With HSE, we obtain for InAlS3 in Pm-3m, No. 221 (remark: doubtful: it includes the strain energy of another functional's geometry) a formation energy per atom of -0.14 eV atom⁻¹.
Calculations on CdBi2S4 in R-3m, No. 166 with r2SCAN+D4 (remark: doubtful: it includes the strain energy of another functional's geometry) yield a formation energy per atom of -0.56 eV atom⁻¹.
Calculations on ordered CdS0.4Se0.2Te0.4 in R-3m, No. 166 with r²SCAN yield a formation energy per atom of -0.53 eV atom⁻¹.
With SCAN, we obtain for Cu3AgCd2Si2Te8 in C2, No. 5 (remark: doubtful: it includes the strain energy of another functional's geometry) a formation energy per atom of -0.18 eV atom⁻¹.
With OFR2, we obtain for SrCaAg2F8 in I422 (remark: doubtful: it includes the strain energy of another functional's geometry) a formation energy per atom of -2.52 eV atom⁻¹.
With vdW-DF-C09, we obtain for tantalum trisulfide in Cmcm, No. 63 (remark: doubtful: it includes the strain energy of another functional's geometry) a formation energy per atom of -1.21 eV atom⁻¹.
With HSE, we obtain for CoCu6Al7 in P2/m a formation energy per atom of -0.22 eV atom⁻¹.
With AM05, we obtain for InCo2AsP in Fmm2, No. 42 (remark: doubtful: it includes the strain energy of another functional's geometry) a formation energy per atom of -0.22 eV atom⁻¹.
Calculations on PtRu8 in I4/mmm, No. 139 with r2SCAN+SOC yield a formation energy per atom of 0.07 eV atom⁻¹.
With r²SCAN, we obtain for NbPdNi2Si4 in Pm, No. 6 (remark: doubtful: it includes the strain energy of another functional's geometry) a formation energy per atom of -0.40 eV atom⁻¹.
Calculations on NbIrCu4 in F-43m, No. 216 with PET-OMat-S (machine-learned potential) yield a formation energy per atom of -0.11 eV atom⁻¹.
With PET-OMat-S (machine-learned potential), we obtain for V2MoTe6 in P-1 (remark: doubtful: it includes the strain energy of another functional's geometry) a formation energy per atom of -0.26 eV atom⁻¹.
Calculations on Sn5S6 in C2/m with GGA-PBEsol yield a formation energy per atom of -0.43 eV atom⁻¹.
Calculations on Cd4Te2SSe in Cm with PET-MAD-S 1.6 (machine-learned potential) yield a formation energy per atom of -0.66 eV atom⁻¹.
With PET-OMat-S (machine-learned potential), we obtain for Ru9Ir in P-6m2, No. 187 a formation energy per atom of -0.01 eV atom⁻¹.
Calculations on PtAgCu2 in Pmm2, No. 25 with GGA-PBEsol yield a formation energy per atom of 0.01 eV atom⁻¹.
Calculations on ReMo3S2Se4Te2 in P3m1 with rev-vdW-DF2 yield a formation energy per atom of -0.52 eV atom⁻¹.
With r²SCAN, we obtain for Cs2ThBr6 in Fm-3m, No. 225 a formation energy per atom of -2.23 eV atom⁻¹.
With r2SCAN+rVV10, we obtain for Co6NiTa2Si2 in P3m1, No. 156 a formation energy per atom of -0.11 eV atom⁻¹.
With r²SCAN, we obtain for ordered Hg0.75Zn0.25S0.75Te0.25 in Pm, No. 6 a formation energy per atom of -0.33 eV atom⁻¹.
Calculations on TaRh3 in P63/mmc with DFT-LDA (remark: doubtful: it includes the strain energy of another functional's geometry) yield a formation energy per atom of -0.60 eV atom⁻¹.
Calculations on In5CN4 in I4/m, No. 87 with WC (remark: doubtful: it includes the strain energy of another functional's geometry) yield a formation energy per atom of 0.33 eV atom⁻¹.
Calculations on SrNi3B in Imma, No. 74 with GGA-PBEsol yield a formation energy per atom of -0.22 eV atom⁻¹.
With PET-OMat-S (machine-learned potential), we obtain for Co3CuNi4 in P2/m a formation energy per atom of 0.04 eV atom⁻¹.
Calculations on Sr2Si3O8 in C2/m, No. 12 with DFT-LDA (remark: doubtful: it includes the strain energy of another functional's geometry) yield a formation energy per atom of -3.13 eV atom⁻¹.
With r2SCAN+rVV10, we obtain for CdCrRh4Ga2 in P4/mmm a formation energy per atom of -0.47 eV atom⁻¹.
With GGA-PBEsol, we obtain for Ni5Al in Pmmn, No. 59 a formation energy per atom of -0.28 eV atom⁻¹.
Calculations on CrFe3S6 in R-3, No. 148 with GGA-PBEsol yield a formation energy per atom of -0.55 eV atom⁻¹.
Calculations on Sr4Li3Sn in Pmm2, No. 25 with PET-OMat-S (machine-learned potential) yield a formation energy per atom of -0.18 eV atom⁻¹.
With PET-OMat-S (machine-learned potential), we obtain for Mg2ZrAu in I4/mmm, No. 139 a formation energy per atom of -0.31 eV atom⁻¹.
With r²SCAN, we obtain for ReFe6Ge6 in P6/mmm a formation energy per atom of 0.07 eV atom⁻¹.
Calculations on germanium tetrafluoride in C2/c, No. 15 with r²SCAN (remark: doubtful: it includes the strain energy of another functional's geometry) yield a formation energy per atom of -2.49 eV atom⁻¹.